{"compound": "ordered Ge0.5Si3.5C", "space_group": "Imm2, no. 44", "method": "GGA-PBEsol", "V/N [Å^3/atom]": 15.5}
{"compound": "ScAg5", "space_group": "C2/m, no. 12", "method": "HISS+SOC", "computed E_gap [eV]": 0.00}
{"compound": "LuGe3O6H3", "space_group": "R3m, no. 160", "method": "mBJ", "directionally averaged hole effective mass (harmonic mean) [m₀]": 3.652}
{"compound": "Rb2InAuH6", "space_group": "I4/mmm, no. 139", "method": "TASK", "computed E_gap [eV]": 0.00}